Crystal	System	Method	Remark	Result
Si(111), with one H on each top Si atom, after replacing 2.6 H per nm² by Cl	reaction H(surface) + 1/2 Cl2(g) → Cl(surface) + 1/2 H2(g), 1.15 nm² cell	r2SCAN+rVV10	this method missed its lab check on metals	mean ΔE_rxn from zero up to this coverage -1.83 eV
hydroxylated α-Al2O3(0001), with 15.3 bridging OH per nm², after replacing 0.7 OH per nm² by Cl	reaction OH(surface) + HCl(g) → Cl(surface) + H2O(g), 1.37 nm² cell	RPBE//r2SCAN+rVV10	not checked against measurements	mean ΔE_rxn from zero up to this coverage 0.35 eV
AlN(10-10), with one NH2 on each top Al and one H on each top N, after adsorbing 1.1 HCl per nm²	reaction HCl(g) → HCl(surface, split or whole), 0.93 nm² cell	HSE06//r2SCAN+rVV10	not checked against measurements	mean ΔE_rxn from zero up to this coverage -1.35 eV
hydroxylated m-HfO₂ (001) surface, bridging OH density 7.6 nm⁻², following replacement of 0.9 OH nm⁻² by F	reaction OH(surface) + HF(g) → F(surface) + H2O(g), 1.05 nm² cell	RPBE//r2SCAN+rVV10	not checked against measurements	mean ΔE_rxn from zero up to this coverage -0.57 eV
initially clean Cu(110) after adsorption of 2.8 F atoms per nm²	reaction F(g) → F(surface), 0.72 nm² cell	rev-vdW-DF2//r2SCAN+rVV10	r2SCAN+rVV10 missed its lab check	mean ΔE_rxn from zero up to this coverage -4.31 eV
initially clean Al(110) after adsorption of 13.3 S atoms per nm²	reaction H2S(g) → S(surface) + H2(g), 0.90 nm² cell	RPBE//r2SCAN+rVV10	r2SCAN+rVV10 missed its lab check; a rebuilt layer, which a real surface needn't reach	mean ΔE_rxn from zero up to this coverage -1.42 eV
initially clean anatase TiO₂(101) after substitution of 7.8 O atoms per nm², each by 2 F	reaction O(surface) + F2(g) → 2 F(surface) + 1/2 O2(g), 1.16 nm² cell	r2SCAN+rVV10	not checked against measurements; a rebuilt layer, which a real surface needn't reach	mean ΔE_rxn from zero up to this coverage -4.44 eV
Si₀.₅Ge₀.₅(100)-(2×1) with one Cl per dimer atom, after substituting F for 1.6 Cl per nm²	reaction Cl(surface) + HF(g) → F(surface) + HCl(g), 1.23 nm² cell	r2SCAN+rVV10	this method missed its lab check on metals; one random arrangement of the alloy	mean ΔE_rxn from zero up to this coverage -0.17 eV; mean ΔE_rxn from 0.8 nm⁻² up to this coverage -0.17 eV
initially clean W(110) after adsorption of 28.3 F atoms per nm²	reaction 1/2 F2(g) → F(surface), 0.85 nm² cell	RPBE//r2SCAN+rVV10	r2SCAN+rVV10 missed its lab check; a rebuilt layer, which a real surface needn't reach	mean ΔE_rxn from zero up to this coverage -3.20 eV; mean ΔE_rxn from 21.2 nm⁻² up to this coverage -2.96 eV
I-covered RuAl(110) at a coverage of 12.0 I atoms/nm², starting from the clean surface	reaction 1/2 I2(g) → I(surface), 1.00 nm² cell	rev-vdW-DF2//r2SCAN+rVV10	r2SCAN+rVV10 missed its lab check; a rebuilt layer, which a real surface needn't reach; r2SCAN+rVV10's magnetism here may be an artefact	mean ΔE_rxn from zero up to this coverage -1.19 eV; mean ΔE_rxn from 8.0 nm⁻² up to this coverage -0.25 eV
reconstructed, initially clean β-Ga₂O₃(010) surface with 7.3 adsorbed H atoms per nm²	reaction 1/2 H2(g) → H(surface), 1.37 nm² cell	rev-vdW-DF2//r2SCAN+rVV10	not checked against measurements; a rebuilt layer, which a real surface needn't reach	mean ΔE_rxn from zero up to this coverage -0.55 eV; mean ΔE_rxn from 2.9 nm⁻² up to this coverage -0.50 eV
F-adsorbed Ge(100) (θ = 7.8 F/nm², clean starting surface: p(2×2), buckled dimers)	reaction F(g) → F(surface), 1.28 nm² cell	HSE06//r2SCAN+rVV10	r2SCAN+rVV10 missed its lab check on metals; a rebuilt layer, which a real surface needn't reach	mean ΔE_rxn from zero up to this coverage -4.32 eV
clean amorphous InGaZnO₄ surface after O-to-S exchange at 12.0 sites per nm²	reaction O(surface) + 1/2 S2(g) → S(surface) + 1/2 O2(g), 1.16 nm² cell	r2SCAN+rVV10	not checked against measurements; a rebuilt layer, which a real surface needn't reach; one patch of a glass that a learned potential made; the slab may be too thin	mean ΔE_rxn from zero up to this coverage 0.85 eV
initially bare wurtzite ZnO(10-10), after replacing 3.0 O per nm² by S	reaction O(surface) + 1/2 S2(g) → S(surface) + 1/2 O2(g), 1.34 nm² cell	r2SCAN+rVV10	not checked against measurements	mean ΔE_rxn from zero up to this coverage 0.46 eV
initially clean Ru(101̄0) after adsorption of 2.2 O atoms per nm²	reaction O(g) → O(surface), 0.92 nm² cell	rev-vdW-DF2//r2SCAN+rVV10	r2SCAN+rVV10 missed its lab check; r2SCAN+rVV10's magnetism here may be an artefact	mean ΔE_rxn from zero up to this coverage -5.97 eV
4H-SiC(0001), with one H on each top Si atom, after adsorbing 3.1 HF per nm²	reaction HF(g) → HF(surface, split or whole), 0.98 nm² cell	RPA@PBEsol//r2SCAN+rVV10	r2SCAN+rVV10 missed its lab check on metals; a rebuilt layer, which a real surface needn't reach; on the hexagonally stacked one of this polytype's two terraces	mean ΔE_rxn from zero up to this coverage -0.81 eV